First-principles data

Sr2RuZnO6 (space group I4/m, tetragonal) / DFT (PBEsol) / average volume per atom 12 Å³/atom
ZrPdAuSn (space group F-43m, cubic) / HSE06 hybrid DFT / average volume per atom 19 Å³/atom
Zr3SnO (space group Pm-3m, cubic) / DFT (PBEsol) / average volume per atom 18 Å³/atom
MgYZn2Ga (space group I-4m2) / PET-OMat-S (machine-learned potential) / average volume per atom 20 Å³/atom